PET-OMAD-S (machine-learned potential) predicts that Cd<sub>3</sub>SnSe<sub>3</sub>Te (P3m1, No. 156) has an enthalpy of formation of -0.40 eV atom⁻¹.
LAK gives ScBN2 (Pmm2) (on the lattice of AlBN2) a computed E<sub>gap</sub> of 0.00 eV.